chalcopyrite CuAlS2 | PBEsol, with HSE06's band energies | weighted mobility of holes 74 cm²/Vs | basal-plane hole mobility (tetragonal, trigonal or hexagonal crystal) 46 cm²/Vs